Calculated properties

According to DFT-PBEsol, MgTe<sub>2</sub>Zn [P3m1] (+1.5% biaxial strain in the (11-20) plane) (remark: doubtful) has a static dielectric constant of 10.
According to DFT-r2SCAN, cassiterite (O<sub>2</sub>Sn) has a static dielectric constant of 11. Experimentally, O2Sn (P42/mnm) has a static permittivity of 9 (ceramic).
According to DFT-PBE, hexagonal La2O2S [P-3m1] has a static dielectric constant of 17.
At the DFT-PBE level, Al<sub>3</sub>As<sub>2</sub>Sb [I-4m2] (+2% biaxial strain in the (001) plane, other dimensions held) (remark: doubtful) shows a static dielectric constant of 13.
According to DFT-PBE, AgBrClNa [R3m] has a static dielectric constant of 11.
According to DFT-PBE, CaO<sub>6</sub>Sb<sub>2</sub> [P-31m] (on the lattice of PbSb2O6) has a static dielectric constant of 14.
According to DFT-PBEsol, Al<sub>2</sub>InN<sub>3</sub> [P3m1] (-4.5% biaxial strain in the (0001) plane, other dimensions held) (remark: doubtful) has a static dielectric constant of 9.
At the DFT-PBEsol level, Al<sub>2</sub>AsSb [P-4m2] (remark: doubtful) shows a static dielectric constant of 13.
According to DFT-PBEsol, RbCl [Pm-3m] (+2.4% uniaxial strain along [110]) has a static dielectric constant of 8. In the lab, unstrained RbCl (NaCl type, Fm-3m) shows a static permittivity of 4.92.
At the DFT-PBE level, BaCClNS [P2<sub>1</sub>/m] (+3% uniaxial strain along [010], other dimensions held) shows a static dielectric constant of 9.
At the DFT-PBE level, F<sub>3</sub>MgRb [Pm-3m] (on the lattice of CsMgF3) shows a static dielectric constant of 9.
According to DFT (LDA), rutile (O<sub>2</sub>Ti) (-1.5% biaxial strain in the (110) plane) has a static dielectric constant of 170. In the lab, unstrained O2Ti (rutile, P42/mnm) shows a static permittivity of 100 (static).